With optB86b-vdW on r2SCAN geometries, we obtain for the point defect Mo$_\text{i}$ in NbB$_2$ (P6/mmm) (remark: not checked against measurements; it pushes an atom of B off its site) a dissolution energy of Mo, referenced to bulk Mo of 9.50 eV.

Calculations on H$_3$O⁺-assisted hydrolysis of the Zr–N bond of ZrF$_3$-NHZr(OH)$_3$ (a model cluster for the oxidized zirconium nitride surface) in water (1 M etchant, +3 explicit H2O, hydrolytic cleavage) with LC-ωPBE-D3(BJ)/SMD//B3LYP-D4 (remark: this method missed its lab check; includes the metal's uptake of water; the metal may hold too few waters; forms with a further bridge, which can be much lower, were left out) yield a Gibbs free energy of association of the separated reactants into the reactant complex at 25 °C of -189.6 kJ/mol and a Gibbs free energy of the TS relative to separated reactants, Zr-N cleavage with H transfer, at 25 °C of -121.8 kJ/mol.

With ωB97X-D3(BJ), we obtain for the initial complex formed between ScCl$_3$ and CH$_3$SH in the gas phase before protolytic cleavage to Sc(CH$_3$S)Cl$_2$ and HCl (singlet state) an interatomic distance R(Sc-Cl) for the bond cleaved during the reaction of 2.30 Å, a Mayer bond order of the reaction's scissile Sc–Cl bond of 1.01, an interatomic distance R(H-S) for the bond cleaved during the reaction of 1.35 Å, a Mayer bond order of the reaction's scissile H–S bond of 0.94, a d(Sc–S) for the bond formed by the reaction of 2.61 Å and a Mayer bond index of the Sc-S bond that the reaction creates of 0.50.

With DD-PBE0 on HSE06 geometries, we obtain for the N$_\text{O}$–Sr$_\text{Hf}$ center in HfO$_2$ (Pca2$_1$) (q = 0, S = 1/2, 3-fold coordinated O site with a mean Hf–O distance of 2.10 Å, approximate C1 symmetry) (remark: the electron may be partly the host's own) a total net spin on hafnium atoms of 0.01 electrons, a total net spin on nitrogen atoms of 0.74 electrons, a total net spin on oxygen atoms of 0.25 electrons and a total net spin on strontium atoms of 0.00 electrons.

Calculations on the etch step (*Ge)(*Si)GeCl2 + Cl(g) → (*Ge)GeCl3 + *Si• (Cl• breaking the Ge-Si back bond, from the Ge side; once the site has reacted with 1 Cl2) on Si$_{0.5}$Ge$_{0.5}$(100)-(2×1) with one Cl per dimer atom (at a site where one Ge atom starts bonded to Cl at 2.18, Cl at 2.27, Si at 2.44, Ge at 2.53 Å, 1.22 nm² cell) with r2SCAN+rVV10 (remark: this method missed its lab check on barriers; includes the strain of a crowded layer; one random arrangement of the alloy; semilocal DFT tends to lower or remove radicals' barriers; the path was followed in a higher electronic state; the saddle may be that of another motion) yield an activation energy from the adsorbed state of 0.31 eV and an E$_b$,rev of 2.12 eV.

With PBEsol on HSE06 geometries, we obtain for the Be$_\text{Ga}$–In$_\text{Ga}$ center in monoclinic Ga$_2$O$_3$ (charge +1, spin 1, on the Ga site with 4 O at a mean 1.84 Å and the Ga site with 6 O at a mean 2.00 Å, about C1 symmetry, nucleus: Ga with 6 O at 1.91 to 2.11 Å, 4.19 Å from the atom with the most spin) (remark: the isotropic part lacks core polarization) an isotropic hf interaction constant a of ⁶⁹Ga of -16.2 MHz and a ⁶⁹Ga anisotropic hyperfine parameter b (A∥ = a + 2b) of -0.23 MHz.

With HISS + transition-state theory with a kT/h prefactor, we obtain for a Si dangling bond (backed by two Si and one Ge, a model of the Pb1 centre) near the interface of SiO$_2$ on Si$_{0.5}$Ge$_{0.5}$(001) coherently strained to Si (1.0 Å into the Si0.5Ge0.5 from interface 1, total charge 0, reaction: Si-H → bare Si + H on a nearby anion) (remark: one path at one site in one model; the same calculation in HSE06 missed its lab check) a log10 of the ZPE-corrected forward rate constant in s⁻¹ at 125 °C of -24.0 and a log10 of the ZPE-corrected forward rate constant in s⁻¹ at 400 °C of -8.7.

Calculations on the C$_\text{O}$–Y$_\text{Zr}$ center in HfZrO$_4$ (Pc) (polar orthorhombic phase, Hf and Zr in alternate (001) planes, charge 0, spin 1/2, on the O site with 2 Hf and 1 Zr at a mean 2.11 Å, about C1 symmetry, nucleus: O with 1 Zr at 2.00 Å, 1 Hf at 2.05 Å and 1 Y at 2.28 Å, 2.81 Å from the atom with the most spin) with hybrid DFT (HSE06) (remark: this charge is never the stable one) yield a ¹⁷O Fermi contact term of -6.62 MHz, an anisotropic ¹⁷O hyperfine coupling constant b (A∥ = a + 2b) of -2.53 MHz, an e²qQ/h for ¹⁷O of -1.19 MHz, a nuclear quadrupole coupling asymmetry η of 0.87, a spin density integrated over the atom's Voronoi cell of 0.019 electrons and an atomic s spin population ρ$_s$ (PAW sphere) of 0.001 electrons.

With HISS, we obtain for the point defect Ir$_\text{Al}$ in AlN (μ$_{tot}$(q = -2) = 2 μB, μ$_{tot}$(q = -3) = 1 μB, q = -3 in a metastable atomic configuration) (remark: the carrier changes its orbital on the way; from an extrapolated curve; such barriers missed their lab check, and real ones can be far lower) a classical electron-capture energy barrier from the crossing of the configuration-coordinate curves, initial charge -2 of 0.00 eV.

With ωB97M-V/SMD//B3LYP-D4, we obtain for the aqueous oxidation of the Ge-Si bond of Ge(SiH3)3-SiH3 (a cluster model of SiGe) by H2O2 with NH3 (3 further explicit waters, etchant at 1 mol/L, its parts already together, multistep oxidation) (remark: this method missed its lab check) a ΔE$_{elec}$ of the product complex vs. separated reactants of -441.1 kJ/mol.

Calculations on the band of the Si-N stretch of NH2 bonded to Si (one mode per cell) at the reacting site before the step N-H* + SiMe3(NMe2) → N-SiMe3* + HNMe2 on α-cristobalite SiO$_2$(101) at a coverage of 4.9 NH$_2$ nm⁻² (simulation cell of 1.6 nm²) with DFT (PBEsol) (remark: not checked against measurements; one of several forms of this termination; rough, from few k-points) yield an infrared intensity per cell, sum of the two in-plane polarizations of 38 km/mol.

With LAK on r2SCAN geometries, we obtain for an H atom (of a hydroxyl; nearest O at 0.984 and 1.84 Å; its O has In at 2.22 Å (which has 6 O), In at 2.24 Å (7 O), In at 2.35 Å (6 O)) at interstitial H (charge +1; as a hydroxyl; nearest metals Ga at 2.4 Å, In at 2.6 Å, In at 2.7 Å, In at 2.9 Å and Ga at 3.1 Å) in amorphous In-Ga mixed oxide with a molar In-to-Ga ratio of 1:2 (remark: such values missed their lab check, which had only other elements; a learned potential made the glass) a quadrupolar coupling C_Q(²H) of 0.232 MHz and an asymmetry parameter of the nuclear quadrupole interaction of 0.05.

With r2SCAN+rVV10, we obtain for W diffusion in bulk Ru (remark: the same calculation in r2SCAN missed its lab check) an E$_m$(W_Ru–V_Ru) of 2.51 eV.

With r2SCAN+rVV10//rev-vdW-DF2, we obtain for Ti(N(CH3)2)2Cl2 adsorbed on Al-terminated γ-TiAl(110) precovered with 3.7 CH3CH(CH2)CH3 per nm² (A = 1.37 nm²) (remark: the same calculation in rev-vdW-DF2 missed its lab check on clean surfaces; the surface itself rearranges; may include a further rebuilding of the surface; the slab's lower magnetic state isn't used; it binds differently on the clean surface) an adsorption energy difference from the bare surface (positive if weaker) of 1.94 eV.

Calculations on a Si dangling bond (Si₂Ge back-bonds) near the interface of HfO$_2$/SiO$_2$ with Si$_{0.75}$Ge$_{0.25}$(001) strained to the Si lattice (0.4 Å into the Si0.75Ge0.25 from interface 1, the upper (001) face of Si0.75Ge0.25 against SiO2, total charge -1, reaction: Si-H + H in a bond of the channel → bare Si + H2) with HISS + transition-state theory with a kT/h prefactor (remark: one path at one site in one model; the bonds that change differ from those named; the same calculation in HSE06 missed its lab check) yield a log10 of the ZPE-corrected forward rate constant in s⁻¹ at 125 °C of -1.5, a log10 of the ZPE-corrected forward rate constant in s⁻¹ at 400 °C of 4.6, a log10 of the ZPE-corrected reverse rate constant in s⁻¹ at 125 °C of -4.2 and a log10 of the ZPE-corrected reverse rate constant in s⁻¹ at 400 °C of 3.0.

With rev-vdW-DF2 on r2SCAN+rVV10 geometries, we obtain for one Ar atom in amorphous Ta$_3$N$_5$ network (most stable site in a single supercell, center 2.13 Å from the nearest unperturbed host atom, shortest guest–host distance d(Ar–N) = 2.63 Å) (remark: not checked against measurements; a learned potential made the glass) an E$_{sol}$ (vs. free gas, < 0 if bound) of 1.48 eV.